With an optimally tuned hybrid, we obtain for CO2 (R-3c, No. 167) a calculated energy band gap of 11.7 eV.
With r²SCAN, we obtain for V2TiLi3O6 (C2/m, No. 12) a calculated energy band gap of 0.0 eV.